{"compound": "CoTaSi", "space_group": "F-43m, cubic", "method": "r2SCAN+rVV10", "median optical excitation energy [eV]": 3.477}